Computed values

crystal  symmetry  case  theory  remark  result
lanthanum lutetium oxide (LaLuO3)  P3m1, No. 156  +2% uniaxial strain along [0001]  SevenNet-l3i5 (machine-learned potential)  -  energy relative to the unstrained cell 1.907 meV/atom; uniaxial stress, positive in tension 2.068 GPa
zinc indium sulfide (ZnIn2S4)  -  free-standing 2D crystal, +2.4% biaxial strain in its plane  PET-MAD-S 1.6 (machine-learned potential)  -  energy relative to the unstrained cell 12.28 meV/atom; mean in-plane stress, positive in tension 4.130 N/m
Föppl-structure lithium peroxide  -  -1.5% biaxial strain in the (0001) plane  DFT (r2SCAN)  -  energy relative to the unstrained cell 3.194 meV/atom; mean in-plane stress, positive in tension -3.902 GPa
SnTi2ZrS8  -  free-standing 2D crystal, +1% biaxial strain in its plane  GFN1-xTB (tight binding)  -  energy relative to the unstrained cell 1.475 meV/atom; mean in-plane stress, positive in tension 0.640 N/m
zinc germanium arsenide (ZnGeAs2)  R3m, No. 160  +5.4% shear strain between [1-100] and [0001]  DFT (PBEsol)  -  energy relative to the unstrained cell 5.706 meV/atom; shear stress 1.458 GPa
GaIn3N4  Cm, No. 8  +2.4% biaxial strain in the (100) plane  SevenNet-l3i5+D3(BJ) (machine-learned potential)  -  energy relative to the unstrained cell 13.24 meV/atom; mean in-plane stress, positive in tension 5.811 GPa
hafnium oxide (HfO2)  P42/nmc, No. 137  -1.5% biaxial strain in the (001) plane  SCAN  -  energy relative to the unstrained cell 10.85 meV/atom; mean in-plane stress, positive in tension -10.09 GPa
Ni9PtFeMn  Amm2, No. 38  +1.5% uniaxial strain along [100]  PET-OMat-S (machine-learned potential)  -  energy relative to the unstrained cell 1.118 meV/atom; uniaxial stress, positive in tension 2.111 GPa
Zn6K2O7  P42/mnm, No. 136  +0.75% biaxial strain in the (100) plane  DFT (PBEsol)  -  energy relative to the unstrained cell -0.438 meV/atom; mean in-plane stress, positive in tension 0.814 GPa
β-Si3N4  P63/m  +4.5% shear strain between [0001] and [11-20]  PET-OMAD-S (machine-learned potential)  -  energy relative to the unstrained cell 5.949 meV/atom; shear stress 4.097 GPa
AlSb  F-43m  -1.6% uniaxial strain along [110]  DFT (r2SCAN)  -  energy relative to the unstrained cell 2.070 meV/atom; uniaxial stress, positive in tension -1.417 GPa
ZrTi4V2N7  R3m  -1% biaxial strain in the (0001) plane  PET-OMat-S (machine-learned potential)  -  energy relative to the unstrained cell 2.860 meV/atom; mean in-plane stress, positive in tension -4.774 GPa
SnCu2Ag  Fm-3m, No. 225  +4.5% biaxial strain in the (111) plane  PET-MAD-S 1.6 (machine-learned potential)  -  energy relative to the unstrained cell 36.66 meV/atom; mean in-plane stress, positive in tension 7.833 GPa
Zn3MgO4  Cm, No. 8  +1.2% biaxial strain in the (100) plane  DFT (PBE)  doubtful: it includes the strain energy of another functional's geometry  energy relative to the unstrained cell -3.288 meV/atom
In2SeS  -  sheet, -1.5% biaxial strain in its plane  CHGNet 0.3.0 (machine-learned potential)  -  energy relative to the unstrained cell 1.552 meV/atom; mean in-plane stress, positive in tension -0.464 N/m
Sn4SiGe3  P3m1, No. 156  +3% biaxial strain in the (0001) plane  GFN1-xTB (tight binding)  -  energy relative to the unstrained cell 17.54 meV/atom; mean in-plane stress, positive in tension 3.320 GPa